Relaxed structures from a DFT study of the reaction AlCH3(g) → AlCH3* (adsorption of a growth species) on H-covered InN(0001)-2×2 with N adatoms

They can include metastable forms and reference structures, such as a clean host or a free molecule. Learned potentials proposed many of the starting structures, and made any amorphous part.

A slab (AlB3CF9H18In48N51), relaxed in r2SCAN+rVV10 with the first 45 atoms held:
131
Lattice="12.2549 0 0 -6.1275 10.6131 0 0 0 30" pbc="T T F"
F 3.507 1.156 6
F 9.5 2.459 6
F -0.753 3.46 6
F -2.62 4.693 6
F 3.373 5.997 6
F 5.375 6.998 6
F 3.507 8.231 6
F -2.754 9.535 6
F -0.753 10.536 6
B 4.085 0 6.457
B -2.042 3.538 6.457
B 4.085 7.075 6.457
H 10.213 0 6.987
H 1.021 1.769 6.987
H 7.149 1.769 6.987
H 4.085 3.538 6.987
H 1.021 5.307 6.987
H 7.149 5.307 6.987
H -2.043 7.075 6.987
H -5.106 8.844 6.987
H 1.021 8.844 6.987
N 4.085 0 7.997
N 10.213 0 7.997
N 1.021 1.769 7.997
N 7.149 1.769 7.997
N -2.042 3.538 7.997
N 4.085 3.538 7.997
N 1.021 5.307 7.997
N 7.149 5.307 7.997
N -2.043 7.075 7.997
N 4.085 7.075 7.997
N -5.106 8.844 7.997
N 1.021 8.844 7.997
In 2.042 0 8.685
In 8.17 0 8.685
In -1.021 1.769 8.685
In 5.106 1.769 8.685
In 2.042 3.538 8.685
In 8.17 3.538 8.685
In -1.021 5.307 8.685
In 5.106 5.307 8.685
In -4.085 7.075 8.685
In 2.042 7.075 8.685
In -1.021 8.844 8.685
In 5.106 8.844 8.685
N 8.168 0.019 10.844
N 5.121 1.776 10.848
N 2.045 3.554 10.837
N -1.021 5.319 10.836
N 5.108 5.306 10.846
N -4.076 7.076 10.838
N 2.042 7.073 10.849
N -1.02 8.828 10.846
N 5.107 8.847 10.836
N -4.092 10.595 10.849
N 11.224 1.761 10.863
N 8.159 3.517 10.855
In 4.095 -0.001 11.516
In 1.029 1.768 11.507
In 4.096 3.537 11.543
In -2.045 3.561 11.533
In 7.153 5.301 11.524
In 4.091 7.083 11.549
In 1.024 8.849 11.523
In 7.138 1.769 11.609
In 1.003 5.321 11.555
In -2.036 7.067 11.576
In 7.131 8.829 11.555
In 4.083 10.589 11.559
N 4.097 0 13.69
N 1.042 1.772 13.662
N 4.095 3.54 13.707
N -2.034 3.595 13.722
N 0.984 5.338 13.723
N 7.161 5.294 13.667
N -2.024 7.059 13.745
N 4.106 7.094 13.727
N 7.112 8.811 13.722
N 1.034 8.862 13.666
N 4.092 10.559 13.739
N 7.11 1.769 13.827
In 11.227 1.773 14.241
In 2.038 3.572 14.311
In -4.086 10.58 14.299
In 8.18 3.569 14.4
In 5.136 5.312 14.376
In 8.17 7.048 14.383
In 2.046 7.104 14.372
In -0.991 8.846 14.376
In 2.049 10.583 14.409
In 5.02 1.767 14.478
In -1.011 5.329 14.554
In 5.117 8.819 14.551
N -0.993 1.77 16.376
N 2.012 3.559 16.467
N 5.183 5.295 16.508
N 8.163 7 16.51
N 2.036 7.15 16.5
N -0.945 8.857 16.507
N -4.114 10.591 16.457
N 8.184 0.009 16.617
N 8.185 3.529 16.609
N 4.949 1.772 16.829
In 1.042 1.767 16.886
N -0.999 5.33 16.91
N 5.129 8.824 16.908
In 7.072 1.771 16.976
In 10.224 0.113 17.245
In 10.226 3.427 17.249
In 3.987 3.704 17.331
In 1.174 5.358 17.342
In 4.019 6.936 17.323
In -2.108 7.219 17.33
In -4.952 8.797 17.342
In -2.139 10.451 17.324
In 7.157 5.308 17.366
In 1.03 8.84 17.365
N 3.051 5.311 18.586
N -3.076 8.851 18.587
H 0.722 1.778 19.035
N 10.14 1.779 18.962
H 7.165 5.294 19.127
H 1.035 8.852 19.126
H 9.278 1.774 19.51
H 3.067 5.32 19.606
H -3.06 8.845 19.607
Al -0.628 1.73 19.954
C -0.352 1.637 21.868
H 0.222 0.744 22.129
H 0.229 2.495 22.216
H 10.968 1.612 22.43

A slab (AlB3CF9H18In48N51), relaxed in r2SCAN+rVV10 with the first 45 atoms held:
131
Lattice="12.2549 0 0 -6.1275 10.6131 0 0 0 30" pbc="T T F"
F 3.507 1.156 6
F 9.5 2.459 6
F -0.753 3.46 6
F -2.62 4.693 6
F 3.373 5.997 6
F 5.375 6.998 6
F 3.507 8.231 6
F -2.754 9.535 6
F -0.753 10.536 6
B 4.085 0 6.457
B -2.042 3.538 6.457
B 4.085 7.075 6.457
H 10.213 0 6.987
H 1.021 1.769 6.987
H 7.149 1.769 6.987
H 4.085 3.538 6.987
H 1.021 5.307 6.987
H 7.149 5.307 6.987
H -2.043 7.075 6.987
H -5.106 8.844 6.987
H 1.021 8.844 6.987
N 4.085 0 7.997
N 10.213 0 7.997
N 1.021 1.769 7.997
N 7.149 1.769 7.997
N -2.042 3.538 7.997
N 4.085 3.538 7.997
N 1.021 5.307 7.997
N 7.149 5.307 7.997
N -2.043 7.075 7.997
N 4.085 7.075 7.997
N -5.106 8.844 7.997
N 1.021 8.844 7.997
In 2.042 0 8.685
In 8.17 0 8.685
In -1.021 1.769 8.685
In 5.106 1.769 8.685
In 2.042 3.538 8.685
In 8.17 3.538 8.685
In -1.021 5.307 8.685
In 5.106 5.307 8.685
In -4.085 7.075 8.685
In 2.042 7.075 8.685
In -1.021 8.844 8.685
In 5.106 8.844 8.685
N 8.176 0.001 10.832
N 5.107 1.778 10.831
N 11.236 1.763 10.845
N 8.16 3.529 10.843
N 2.048 3.561 10.841
N -1 5.315 10.849
N 5.089 5.298 10.848
N -4.085 7.083 10.833
N -1.024 8.834 10.844
N 5.11 8.85 10.833
N -4.089 10.61 10.844
N 2.037 7.047 10.854
In 4.093 0.01 11.535
In 1.032 1.781 11.523
In -2.04 3.547 11.52
In 7.135 5.306 11.519
In 1.027 8.83 11.514
In 7.131 1.762 11.554
In 4.089 3.522 11.578
In 1.016 5.302 11.625
In -2.042 7.065 11.553
In 4.089 7.09 11.552
In 7.135 8.85 11.558
In 4.096 10.604 11.558
N 1.035 8.825 13.647
N 4.108 0.016 13.695
N 1.048 1.799 13.657
N 7.12 1.75 13.705
N 4.106 3.489 13.735
N -2.046 3.558 13.687
N 7.118 5.308 13.653
N -2.055 7.058 13.714
N 4.104 7.127 13.723
N 7.127 8.857 13.713
N 4.109 10.608 13.71
N 1.002 5.296 13.836
In -0.989 1.786 14.343
In 8.142 3.54 14.323
In -0.998 8.842 14.345
In 2.049 0.024 14.351
In 5.08 5.306 14.388
In 2.068 7.113 14.415
In 8.134 7.065 14.355
In 2.044 10.591 14.35
In 2.087 3.495 14.464
In -1.087 5.304 14.486
In 5.124 8.878 14.531
In 5.12 1.739 14.551
N 2.044 0.079 16.466
N -0.938 1.83 16.458
N 8.112 3.564 16.451
N 5.039 5.312 16.498
N 8.101 7.035 16.492
N -0.949 8.797 16.459
N 2.052 10.529 16.463
N 2.065 7.097 16.595
N 2.11 3.523 16.65
N 5.156 1.674 16.79
N -1.125 5.311 16.818
N 5.161 8.959 16.781
In 1.025 5.301 16.971
In 7.069 5.288 17.139
In 10.165 0.178 17.263
In 7.305 1.723 17.281
In 1.031 1.765 17.348
In 10.095 3.394 17.277
In 4.122 7.089 17.343
In -2.157 7.228 17.287
In -4.948 8.891 17.301
In 1.019 8.855 17.335
In -2.093 10.457 17.272
In 4.148 3.541 17.582
N 9.182 1.773 18.522
N -3.062 8.857 18.532
H 6.841 5.097 18.998
H 0.909 1.646 19.093
H 0.968 8.923 19.087
N 4.399 6.604 19.343
H 9.189 1.763 19.541
H -3.054 8.869 19.551
Al 5.148 5.018 19.726
H 4.081 7.244 20.06
H 6.162 3.453 21.497
C 5.504 4.326 21.52
H 4.577 4.022 22.014
H 5.978 5.085 22.149

A slab (AlB3CF9H18In48N51), relaxed in r2SCAN+rVV10 with the first 45 atoms held:
131
Lattice="12.2549 0 0 -6.1275 10.6131 0 0 0 30" pbc="T T F"
F 3.507 1.156 6
F 9.5 2.459 6
F -0.753 3.46 6
F -2.62 4.693 6
F 3.373 5.997 6
F 5.375 6.998 6
F 3.507 8.231 6
F -2.754 9.535 6
F -0.753 10.536 6
B 4.085 0 6.457
B -2.042 3.538 6.457
B 4.085 7.075 6.457
H 10.213 0 6.987
H 1.021 1.769 6.987
H 7.149 1.769 6.987
H 4.085 3.538 6.987
H 1.021 5.307 6.987
H 7.149 5.307 6.987
H -2.043 7.075 6.987
H -5.106 8.844 6.987
H 1.021 8.844 6.987
N 4.085 0 7.997
N 10.213 0 7.997
N 1.021 1.769 7.997
N 7.149 1.769 7.997
N -2.042 3.538 7.997
N 4.085 3.538 7.997
N 1.021 5.307 7.997
N 7.149 5.307 7.997
N -2.043 7.075 7.997
N 4.085 7.075 7.997
N -5.106 8.844 7.997
N 1.021 8.844 7.997
In 2.042 0 8.685
In 8.17 0 8.685
In -1.021 1.769 8.685
In 5.106 1.769 8.685
In 2.042 3.538 8.685
In 8.17 3.538 8.685
In -1.021 5.307 8.685
In 5.106 5.307 8.685
In -4.085 7.075 8.685
In 2.042 7.075 8.685
In -1.021 8.844 8.685
In 5.106 8.844 8.685
N 8.177 0.003 10.833
N 5.1 1.79 10.849
N 11.233 1.765 10.843
N 8.159 3.534 10.845
N 2.063 3.554 10.843
N -1.015 5.314 10.833
N -4.086 7.081 10.834
N 2.044 7.055 10.848
N -1.024 8.832 10.843
N 5.111 8.848 10.831
N -4.089 10.607 10.845
N 5.086 5.291 10.852
In 4.092 0.005 11.527
In 1.028 1.779 11.515
In 7.138 1.766 11.546
In -2.041 3.55 11.531
In 7.131 5.308 11.523
In 1.027 8.831 11.518
In 4.091 3.536 11.625
In 1.005 5.303 11.578
In -2.041 7.061 11.557
In 4.096 7.086 11.552
In 7.134 8.846 11.563
In 4.1 10.602 11.554
N 1.035 1.793 13.647
N 4.106 0.001 13.697
N 7.136 1.755 13.704
N -2.049 3.564 13.692
N 0.97 5.296 13.74
N 7.114 5.317 13.657
N -2.044 7.05 13.713
N 4.118 7.122 13.718
N 1.04 8.819 13.652
N 7.126 8.856 13.713
N 4.115 10.597 13.705
N 4.102 3.526 13.837
In 2.039 0.026 14.346
In -1.004 1.785 14.341
In 8.145 3.561 14.343
In -0.995 8.822 14.344
In 2.058 10.586 14.331
In 1.999 3.539 14.425
In 2.063 7.056 14.388
In 8.149 7.067 14.361
In 5.138 1.711 14.485
In -1.063 5.303 14.53
In 5.12 5.37 14.454
In 5.122 8.87 14.554
N 2.052 0.089 16.461
N -0.952 1.821 16.456
N 8.081 3.582 16.457
N 2.076 7.017 16.498
N 8.104 7.038 16.474
N -0.951 8.807 16.483
N 2.052 10.551 16.456
N 2.016 3.547 16.605
N 5.086 5.377 16.643
N 5.158 1.679 16.817
N -1.145 5.298 16.78
N 5.165 8.937 16.793
In 4.092 3.547 16.971
In 1.076 8.786 17.136
In 10.177 0.161 17.282
In 7.336 1.742 17.275
In 1.012 1.763 17.336
In 10.086 3.409 17.263
In 0.994 5.337 17.343
In 7.146 5.317 17.347
In -2.157 7.192 17.301
In -4.942 8.881 17.273
In -2.112 10.44 17.288
In 4.052 7.13 17.587
N 9.198 1.763 18.522
N -3.066 8.842 18.533
H 1.361 8.691 18.991
H 0.965 1.677 19.086
H 7.301 5.259 19.093
N 1.265 5.824 19.344
H 9.203 1.775 19.541
H -3.076 8.841 19.552
Al 2.269 7.262 19.727
H 0.854 5.234 20.056
C 2.658 7.963 21.511
H 3.209 8.906 21.468
H 3.262 7.259 22.09
H 1.735 8.147 22.069

A slab (AlB3CF9H18In48N51), relaxed in r2SCAN+rVV10 with the first 45 atoms held:
131
Lattice="12.2549 0 0 -6.1275 10.6131 0 0 0 30" pbc="T T F"
F 3.507 1.156 6
F 9.5 2.459 6
F -0.753 3.46 6
F -2.62 4.693 6
F 3.373 5.997 6
F 5.375 6.998 6
F 3.507 8.231 6
F -2.754 9.535 6
F -0.753 10.536 6
B 4.085 0 6.457
B -2.042 3.538 6.457
B 4.085 7.075 6.457
H 10.213 0 6.987
H 1.021 1.769 6.987
H 7.149 1.769 6.987
H 4.085 3.538 6.987
H 1.021 5.307 6.987
H 7.149 5.307 6.987
H -2.043 7.075 6.987
H -5.106 8.844 6.987
H 1.021 8.844 6.987
N 4.085 0 7.997
N 10.213 0 7.997
N 1.021 1.769 7.997
N 7.149 1.769 7.997
N -2.042 3.538 7.997
N 4.085 3.538 7.997
N 1.021 5.307 7.997
N 7.149 5.307 7.997
N -2.043 7.075 7.997
N 4.085 7.075 7.997
N -5.106 8.844 7.997
N 1.021 8.844 7.997
In 2.042 0 8.685
In 8.17 0 8.685
In -1.021 1.769 8.685
In 5.106 1.769 8.685
In 2.042 3.538 8.685
In 8.17 3.538 8.685
In -1.021 5.307 8.685
In 5.106 5.307 8.685
In -4.085 7.075 8.685
In 2.042 7.075 8.685
In -1.021 8.844 8.685
In 5.106 8.844 8.685
N 8.173 0 10.834
N 5.109 1.778 10.833
N 11.232 1.765 10.844
N 8.159 3.53 10.843
N 2.053 3.556 10.838
N -1.014 5.317 10.831
N -4.083 7.082 10.834
N -1.021 8.832 10.845
N 5.104 8.837 10.85
N -4.088 10.608 10.844
N 5.086 5.308 10.854
N 2.051 7.058 10.852
In 4.096 0.007 11.531
In 1.029 1.779 11.519
In -2.041 3.555 11.527
In 7.135 5.307 11.515
In 1.027 8.827 11.523
In 4.093 10.606 11.547
In 7.136 1.764 11.558
In 4.096 3.526 11.578
In 1.005 5.311 11.578
In -2.037 7.062 11.562
In 4.083 7.08 11.599
In 7.14 8.849 11.554
N 7.125 5.309 13.648
N 4.108 0.014 13.696
N 7.132 1.749 13.71
N 1.038 1.8 13.652
N 4.118 3.498 13.741
N -2.042 3.574 13.688
N 0.968 5.312 13.736
N -2.043 7.05 13.713
N 1.034 8.811 13.658
N -5.115 8.862 13.715
N 4.102 10.609 13.705
N 4.087 7.099 13.82
In 2.055 0.038 14.346
In -1.005 1.799 14.322
In 8.154 3.548 14.34
In 2.052 3.563 14.397
In 5.126 5.273 14.417
In 8.152 7.057 14.356
In -1.005 8.834 14.351
In 2.038 10.577 14.353
In 5.127 1.733 14.53
In 1.987 7.059 14.455
In 5.137 8.899 14.486
In -1.054 5.305 14.552
N 2.043 0.082 16.486
N -0.971 1.81 16.451
N 2.078 3.595 16.505
N 8.094 3.573 16.455
N 8.09 7.037 16.469
N -0.955 8.808 16.466
N 2.051 10.512 16.466
N 5.112 5.28 16.598
N 1.996 7.025 16.645
N 5.178 1.666 16.779
N -1.129 5.312 16.791
N 5.161 8.934 16.82
In 4.077 7.078 16.976
In 1.044 1.846 17.14
In 10.146 0.178 17.276
In 7.326 1.725 17.262
In 10.094 3.429 17.282
In 4.077 3.5 17.343
In 7.158 5.3 17.336
In -2.152 7.201 17.272
In 1.011 8.836 17.349
In -4.917 8.872 17.288
In -2.082 10.457 17.302
In 0.992 5.253 17.584
N 9.198 1.781 18.522
N -3.054 8.845 18.533
H 0.988 2.139 18.999
H 7.243 5.294 19.088
H 0.967 8.99 19.095
N 3.521 3.49 19.344
H 9.187 1.781 19.541
H -3.047 8.835 19.552
Al 1.773 3.642 19.728
H 4.234 3.44 20.06
H -0.102 3.587 21.485
C 0.986 3.674 21.518
H 1.223 4.61 22.031
H 1.367 2.853 22.132

A slab (AlB3CF9H18In48N51), relaxed in r2SCAN+rVV10 with the first 45 atoms held:
131
Lattice="12.2549 0 0 -6.1275 10.6131 0 0 0 30" pbc="T T F"
F 3.507 1.156 6
F 9.5 2.459 6
F -0.753 3.46 6
F -2.62 4.693 6
F 3.373 5.997 6
F 5.375 6.998 6
F 3.507 8.231 6
F -2.754 9.535 6
F -0.753 10.536 6
B 4.085 0 6.457
B -2.042 3.538 6.457
B 4.085 7.075 6.457
H 10.213 0 6.987
H 1.021 1.769 6.987
H 7.149 1.769 6.987
H 4.085 3.538 6.987
H 1.021 5.307 6.987
H 7.149 5.307 6.987
H -2.043 7.075 6.987
H -5.106 8.844 6.987
H 1.021 8.844 6.987
N 4.085 0 7.997
N 10.213 0 7.997
N 1.021 1.769 7.997
N 7.149 1.769 7.997
N -2.042 3.538 7.997
N 4.085 3.538 7.997
N 1.021 5.307 7.997
N 7.149 5.307 7.997
N -2.043 7.075 7.997
N 4.085 7.075 7.997
N -5.106 8.844 7.997
N 1.021 8.844 7.997
In 2.042 0 8.685
In 8.17 0 8.685
In -1.021 1.769 8.685
In 5.106 1.769 8.685
In 2.042 3.538 8.685
In 8.17 3.538 8.685
In -1.021 5.307 8.685
In 5.106 5.307 8.685
In -4.085 7.075 8.685
In 2.042 7.075 8.685
In -1.021 8.844 8.685
In 5.106 8.844 8.685
N 8.177 0.003 10.839
N 5.106 1.778 10.835
N 11.233 1.757 10.847
N 8.167 3.516 10.841
N 2.046 3.556 10.834
N -1.014 5.314 10.837
N -4.079 7.095 10.83
N 2.037 7.055 10.845
N -1.022 8.84 10.847
N 5.106 8.851 10.835
N 5.088 5.298 10.853
N -4.087 10.609 10.85
In 4.095 0.01 11.547
In 1.028 1.78 11.526
In -2.034 3.545 11.533
In 7.151 5.305 11.483
In 1.028 8.831 11.526
In 7.129 1.761 11.564
In 4.082 3.519 11.578
In 1.007 5.307 11.59
In -2.033 7.067 11.559
In 4.081 7.092 11.552
In 7.129 8.853 11.565
In 4.095 10.602 11.572
N 7.165 5.309 13.604
N 4.111 0.026 13.719
N 1.041 1.803 13.658
N 7.11 1.751 13.725
N 4.087 3.501 13.745
N -2.031 3.554 13.696
N -2.033 7.062 13.713
N 4.089 7.115 13.727
N 1.041 8.816 13.658
N 7.11 8.861 13.726
N 4.108 10.591 13.737
N 0.978 5.306 13.753
In 8.157 3.547 14.326
In 5.137 5.311 14.295
In 8.154 7.068 14.336
In 2.04 0.032 14.352
In -0.99 1.778 14.358
In 2.031 3.55 14.447
In 2.036 7.065 14.437
In -0.99 8.843 14.358
In 2.037 10.583 14.362
In -1.057 5.305 14.525
In 5.107 1.762 14.554
In 5.107 8.849 14.554
N 8.118 3.559 16.441
N 5.194 5.31 16.399
N 8.115 7.055 16.449
N 2.033 0.075 16.471
N -0.937 1.783 16.482
N -0.937 8.836 16.482
N 2.031 10.54 16.479
N 2.031 3.584 16.589
N 2.033 7.03 16.581
N -1.157 5.308 16.774
N 5.116 1.763 16.889
N 5.116 8.855 16.888
In 10.147 0.151 17.294
In 7.313 1.746 17.286
In 1.052 1.796 17.323
In 10.102 3.392 17.265
In 4.07 3.702 17.255
In 7.169 5.306 17.252
In 4.07 6.918 17.257
In -2.153 7.227 17.264
In 1.053 8.815 17.323
In -4.942 8.873 17.286
In -2.108 10.468 17.294
In 0.922 5.309 17.475
N 9.188 1.774 18.535
N -3.067 8.847 18.535
N 3.838 5.313 18.946
H 7.137 5.299 19.016
H 1.066 1.735 19.087
H 1.071 8.86 19.087
H 4.691 5.314 19.508
H 9.193 1.786 19.554
H -3.062 8.836 19.554
Al 2.215 5.32 19.782
C 2.013 5.308 21.723
H 1.704 4.315 22.064
H 1.244 6.009 22.055
H 2.946 5.558 22.235

A slab (AlB3CF9H18In48N51), relaxed in r2SCAN+rVV10 with the first 45 atoms held:
131
Lattice="12.2549 0 0 -6.1275 10.6131 0 0 0 30" pbc="T T F"
F 3.507 1.156 6
F 9.5 2.459 6
F -0.753 3.46 6
F -2.62 4.693 6
F 3.373 5.997 6
F 5.375 6.998 6
F 3.507 8.231 6
F -2.754 9.535 6
F -0.753 10.536 6
B 4.085 0 6.457
B -2.042 3.538 6.457
B 4.085 7.075 6.457
H 10.213 0 6.987
H 1.021 1.769 6.987
H 7.149 1.769 6.987
H 4.085 3.538 6.987
H 1.021 5.307 6.987
H 7.149 5.307 6.987
H -2.043 7.075 6.987
H -5.106 8.844 6.987
H 1.021 8.844 6.987
N 4.085 0 7.997
N 10.213 0 7.997
N 1.021 1.769 7.997
N 7.149 1.769 7.997
N -2.042 3.538 7.997
N 4.085 3.538 7.997
N 1.021 5.307 7.997
N 7.149 5.307 7.997
N -2.043 7.075 7.997
N 4.085 7.075 7.997
N -5.106 8.844 7.997
N 1.021 8.844 7.997
In 2.042 0 8.685
In 8.17 0 8.685
In -1.021 1.769 8.685
In 5.106 1.769 8.685
In 2.042 3.538 8.685
In 8.17 3.538 8.685
In -1.021 5.307 8.685
In 5.106 5.307 8.685
In -4.085 7.075 8.685
In 2.042 7.075 8.685
In -1.021 8.844 8.685
In 5.106 8.844 8.685
N 8.184 0.015 10.83
N 5.109 1.779 10.837
N 8.166 3.535 10.847
N 2.056 3.55 10.834
N -1.014 5.311 10.835
N 5.092 5.292 10.845
N -4.086 7.084 10.839
N -1.038 8.831 10.841
N 5.111 8.848 10.835
N -4.095 10.606 10.847
N 11.231 1.765 10.851
N 2.044 7.055 10.852
In 4.087 0.011 11.532
In 1.028 1.78 11.526
In -2.038 3.551 11.547
In 7.134 5.305 11.526
In 1.019 8.846 11.483
In 7.137 1.773 11.559
In 4.092 3.526 11.59
In 1.006 5.295 11.578
In -2.04 7.055 11.564
In 4.102 7.081 11.552
In 7.133 8.848 11.573
In 4.102 10.601 11.564
N 1.016 8.86 13.604
N 4.093 0.018 13.696
N 1.041 1.803 13.658
N 7.133 1.77 13.713
N -2.033 3.572 13.719
N 0.989 5.291 13.745
N 7.114 5.309 13.658
N -2.039 7.034 13.725
N 4.118 7.099 13.728
N 7.117 8.853 13.737
N 4.119 10.588 13.726
N 4.107 3.5 13.753
In 2.031 7.104 14.295
In -1.007 8.838 14.326
In 2.045 10.596 14.336
In 2.035 0.032 14.358
In -0.992 1.783 14.353
In 2.059 3.534 14.446
In 8.153 3.564 14.358
In 5.101 5.295 14.438
In 8.147 7.056 14.362
In 5.123 1.737 14.525
In -1.028 5.304 14.554
In 5.11 8.847 14.555
N 2.001 7.154 16.399
N -0.976 8.81 16.441
N 2.053 10.556 16.449
N 2.012 0.08 16.482
N -0.951 1.798 16.471
N 8.121 3.606 16.482
N 8.113 7.029 16.479
N 2.089 3.552 16.588
N 5.073 5.276 16.582
N 5.176 1.652 16.774
N -1.032 5.312 16.888
N 5.11 8.858 16.889
In 10.155 0.156 17.286
In 7.335 1.749 17.264
In 1.03 1.811 17.323
In 10.12 3.408 17.294
In 7.109 5.319 17.323
In 1.169 5.376 17.253
In 3.955 6.983 17.259
In -2.144 7.207 17.285
In -4.943 8.863 17.294
In 1.01 8.862 17.252
In -2.114 10.445 17.265
In 4.137 3.454 17.476
N 9.196 1.768 18.535
N -3.057 8.844 18.535
N 2.681 5.98 18.946
H 1.02 8.831 19.016
H 0.972 1.797 19.087
H 7.145 5.357 19.087
H 2.253 6.718 19.507
H 9.184 1.766 19.554
H -3.049 8.854 19.554
Al 3.481 4.566 19.782
C 3.571 4.404 21.724
H 3.536 3.364 22.057
H 4.511 4.826 22.092
H 2.757 4.946 22.213

A slab (AlB3CF9H18In48N51), relaxed in r2SCAN+rVV10 with the first 45 atoms held:
131
Lattice="12.2549 0 0 -6.1275 10.6131 0 0 0 30" pbc="T T F"
F 3.507 1.156 6
F 9.5 2.459 6
F -0.753 3.46 6
F -2.62 4.693 6
F 3.373 5.997 6
F 5.375 6.998 6
F 3.507 8.231 6
F -2.754 9.535 6
F -0.753 10.536 6
B 4.085 0 6.457
B -2.042 3.538 6.457
B 4.085 7.075 6.457
H 10.213 0 6.987
H 1.021 1.769 6.987
H 7.149 1.769 6.987
H 4.085 3.538 6.987
H 1.021 5.307 6.987
H 7.149 5.307 6.987
H -2.043 7.075 6.987
H -5.106 8.844 6.987
H 1.021 8.844 6.987
N 4.085 0 7.997
N 10.213 0 7.997
N 1.021 1.769 7.997
N 7.149 1.769 7.997
N -2.042 3.538 7.997
N 4.085 3.538 7.997
N 1.021 5.307 7.997
N 7.149 5.307 7.997
N -2.043 7.075 7.997
N 4.085 7.075 7.997
N -5.106 8.844 7.997
N 1.021 8.844 7.997
In 2.042 0 8.685
In 8.17 0 8.685
In -1.021 1.769 8.685
In 5.106 1.769 8.685
In 2.042 3.538 8.685
In 8.17 3.538 8.685
In -1.021 5.307 8.685
In 5.106 5.307 8.685
In -4.085 7.075 8.685
In 2.042 7.075 8.685
In -1.021 8.844 8.685
In 5.106 8.844 8.685
N 8.167 0.008 10.835
N 5.112 1.781 10.84
N 11.219 1.764 10.842
N 2.059 3.55 10.838
N -1.022 5.318 10.834
N 5.096 5.297 10.841
N -4.081 7.074 10.836
N 2.046 7.061 10.848
N -1.026 8.835 10.849
N 5.111 8.858 10.834
N -4.074 10.599 10.842
N 8.155 3.523 10.853
In 1.02 1.764 11.487
In -2.045 3.554 11.535
In 7.134 5.303 11.531
In 4.103 7.085 11.546
In 1.025 8.837 11.523
In 4.104 0.014 11.551
In 7.13 1.762 11.587
In 4.105 3.532 11.586
In 1.002 5.306 11.561
In -2.038 7.067 11.573
In 7.14 8.843 11.554
In 4.082 10.604 11.562
N 1.016 1.756 13.609
N 4.13 0.032 13.727
N -2.046 3.577 13.703
N 0.976 5.295 13.72
N 7.113 5.306 13.665
N -2.035 7.06 13.738
N 4.135 7.114 13.71
N 1.037 8.821 13.656
N 7.14 8.847 13.704
N 4.077 10.604 13.718
N 7.111 1.748 13.758
N 4.118 3.526 13.756
In 2.052 0.019 14.332
In -1.008 1.785 14.329
In 2.031 3.505 14.316
In 8.145 3.553 14.358
In 2.074 7.058 14.353
In 8.147 7.054 14.364
In -0.988 8.843 14.375
In 2.026 10.576 14.398
In -1.042 5.307 14.532
In 5.105 5.332 14.458
In 5.128 8.881 14.508
In 5.102 1.776 14.587
N 2.071 0.065 16.445
N -0.976 1.813 16.444
N 1.995 3.459 16.424
N 8.101 3.571 16.473
N 2.124 7.001 16.457
N 8.113 7.018 16.483
N -0.931 8.827 16.516
N 1.995 10.506 16.546
N 5.09 5.364 16.616
N 5.196 8.991 16.736
N -1.08 5.312 16.846
N 5.09 1.797 16.932
In 1.098 5.253 17.199
In 1.081 8.69 17.246
In 10.151 0.173 17.276
In 1.012 1.746 17.264
In 7.296 1.754 17.322
In 10.098 3.41 17.279
In 3.913 3.718 17.306
In 7.129 5.294 17.341
In -2.152 7.214 17.299
In -4.919 8.88 17.257
In -2.096 10.482 17.314
In 4.156 7.193 17.462
N 9.197 1.776 18.542
N -3.064 8.859 18.541
N 2.438 4.934 18.936
H 1.012 1.743 19.026
H 1.334 8.059 19.015
H 7.259 5.248 19.093
H 9.219 1.777 19.561
H 2.024 4.249 19.571
Al 2.816 6.616 19.642
H -3.093 8.85 19.559
C 2.685 6.966 21.56
H 2.764 8.03 21.792
H 1.739 6.604 21.973
H 3.492 6.451 22.091
